monoclinic Fe₄Pt₄AlGa [P2/m, no. 10]
functional: PBEsol+SOC
magnetic moment per atom: 1.1 Bohr magnetons per atom